First-principles data

a C vacancy near the interface of SiO2 on 4H-SiC(11-20) (0.7 Å into the 4H-SiC from interface 1, at a site bonded to 4 Si) was studied in DFT-r2SCAN (remark: one site in one model; the defect moves or rebonds away from this site; includes a wider rearrangement of the stack; the same calculation in HSE06 missed its lab check), where its defect level (+1/0) above E_V of 4H-SiC equals 0.86 eV and its defect level (0/-1) above E_V of 4H-SiC equals 2.38 eV.